{"compound": "Cr3Si-type HgZr₃", "system": "r2SCAN-optimized geometry", "method": "LAK", "product of bulk resistivity and electron mean free path, ρ₀λ, for constant mean free path [×10⁻¹⁶ Ω m²]": 16.8}
{"compound": "gas-phase dissociative electron attachment e⁻ + ZrMeF2 → ZrMeF⁻ + F", "method": "r²SCAN-D4//ωB97X-D3(BJ)", "remark": "not checked against measurements", "thermodynamic threshold (T = 0 K) [eV]": 6.18}